{"compound": "CaNiGe₂", "space_group": "Cmcm, no. 63", "method": "DFT (r2SCAN)", "phonon free energy Fph(50 K) [meV/atom]": 31, "phonon free energy Fph(100 K) [meV/atom]": 27, "phonon free energy Fph(200 K) [meV/atom]": 9, "phonon free energy Fph(298 K) [meV/atom]": -21, "phonon free energy Fph(600 K) [meV/atom]": -154, "phonon free energy Fph(1000 K) [meV/atom]": -389}
{"compound": "Bi₂MgF₁₂", "space_group": "P1̄, no. 2", "method": "r2SCAN+rVV10", "phonon free energy Fph(50 K) [meV/atom]": 52, "phonon free energy Fph(100 K) [meV/atom]": 49, "phonon free energy Fph(200 K) [meV/atom]": 35, "phonon free energy Fph(298 K) [meV/atom]": 13, "phonon free energy Fph(600 K) [meV/atom]": -95, "phonon free energy Fph(1000 K) [meV/atom]": -295}